Computed values

At the r2SCAN level, AgBSe2 (I-42d, no. 122) shows a bulk modulus −V(∂P/∂V) of 78.1 GPa.
At the r2SCAN+rVV10 level, AgNb4P2S20 (C2/c, no. 15) shows a bulk modulus −V(∂P/∂V) of 19.3 GPa.
According to r2SCAN, Ti5Fe3 (P4/mmm, no. 123) has a bulk modulus −V(∂P/∂V) of 154 GPa.
At the r2SCAN level, La12Si6Bi (Im-3, no. 204) shows a bulk modulus −V(∂P/∂V) of 40.2 GPa.
At the r2SCAN level, SrY4Si3O13 (P63) shows a bulk modulus −V(∂P/∂V) of 140 GPa.
At the r2SCAN level, La8Sn5Te (I-4, no. 82) shows a bulk modulus −V(∂P/∂V) of 49.5 GPa.
At the r2SCAN level, Sc2ZnIn (Fm-3m, no. 225) shows a bulk modulus −V(∂P/∂V) of 76.9 GPa.
According to r2SCAN, LuBiO3 (R-3) has a bulk modulus −V(∂P/∂V) of 85.9 GPa.